Simulation summary

We ran PBEsol+D3 on ordered Mg0.125Cd0.875O [R3m, #160] and found that its formation energy is -1.35 eV per atom.

When ordered MgZr0.5Ti0.5O3 [Fm-3m, #225] is calculated with DFT-PBEsol, the formation energy is -2.60 eV per atom.

We ran PBE+U on Ag2MnSiO4 [Pmn21] and found that its formation energy is -1.82 eV per atom.

When AgCu4Rh [Cm, #8] is calculated with DFT (LDA) (remark: doubtful: it includes the strain energy of another functional's geometry), the formation energy is 0.16 eV per atom.

When Ge2Hf2NiPt [P-4m2, #115] is calculated with DFT-PBE, the formation energy is -0.83 eV per atom.

When ordered Rh2P0.5As0.5 [R-3m, #166] is calculated with DFT (LDA) (remark: doubtful: it includes the strain energy of another functional's geometry), the formation energy is -0.59 eV per atom.

When Hf2MoRu3Si3 [Amm2, #38] is calculated with DFT-r2SCAN, the formation energy is -0.79 eV per atom.

When Ba2Ge3Mn [Fddd, #70] is calculated with DFT-PBE, the formation energy is -0.37 eV per atom.